Simulation summary

We ran r²SCAN+rVV10 on a film of rhombohedral SrCN$_{2}$(01-12) on tetragonal SnO$_{2}$(110) and found that its work of separation is 1.53 J/m², its shortest distance across is 2.18 Å and its interface dipole is -2.58 eV.

When a film of cubic TmMg(100) on cubic SrO(100) is calculated with r²SCAN+rVV10, the shortest distance across is 2.23 Å and the interface dipole is 2.74 eV.

We ran r²SCAN+rVV10 on a film of hexagonal Mg(0001) on 4H SiC(0001)A and found that its shortest distance across is 2.00 Å.

When Ir(001)/CaZrO$_{3}$(001) is calculated with r²SCAN+rVV10, the spacing is 2.02 Å.

We ran DFT (r2SCAN) on t-HfO$_{2}$ and found that its density is 10.50 g/cm³, its energy above competing phases is 48 meV/atom and its cohesive energy is 7.77 eV/atom. In experiments on HfO2 (monoclinic, P21/c), the cohesive energy is 7.81 eV per atom (atomization enthalpy at 298 K, thermochemical cycle). In experiments on HfO2 (phase not stated), the density is 10.108 g/cm³ (X-ray diffraction).

We ran DFT (r2SCAN) on VW$_{3}$C$_{4}$ (vanadium tungsten carbide) (space group P6$_{3}$/mmc, no. 194) and found that its shear modulus is 249 GPa and its Young's modulus is 612 GPa.

When a film of cubic CaS(100) on tetragonal Rb$_{2}$HgO$_{2}$(001) is calculated with r²SCAN+rVV10, the work of separation is 0.513 J/m², the shortest distance across is 2.69 Å and the interface dipole is 3.55 eV.

We ran r²SCAN+rVV10 on a film of orthorhombic perovskite NaMgF$_{3}$(010) on cubic SrMnO$_{3}$(100) and found that its work of separation is 1.94 J/m², its shortest distance across is 1.94 Å and its interface dipole is -1.29 eV.